r2SCAN+rVV10 gives C17H13N3OS (space group P21/m) a cell volume per atom of 10.0 Å^3/atom. r2SCAN meta-GGA gives cubic neptunium arsenide (Np3As4) (space group No. 220) a cell volume per atom of 23.3 Å^3/atom.